Compound  Symmetry  measured  Functional  Computed band gap [eV]
ZnMn2O4 (zinc manganese oxide)  I4_1/amd  band gap = 1.7 eV (spinel, p-type)  HSE06  3.09
Ag2S4SnSr  I222  -  DD-RSH-CAM with spin-orbit coupling  1.52
Cd2OSe  I-42d  -  HSE06  0.84
chalcopyrite CdGeP2  I-42d  band gap = 1.8 eV (chalcopyrite, 298 K)  evGW0  1.73
AgCa2F8La  I4/mmm  -  HSE06  5.55
Ag2TeS3  Cc  -  HSE06  1.67
orthorhombic perovskite O3SrTc  Pnma  -  r2SCAN  1.42
MgO5Zn4  P3m1  Zn0.8Mg0.2O (alloy, wurtzite, P63mc): optical gap = 3.75 eV (film, 300 K, nominal composition, Mg fraction 0.1725 by EDX, Tauc plot of absorption)  HSE06  2.71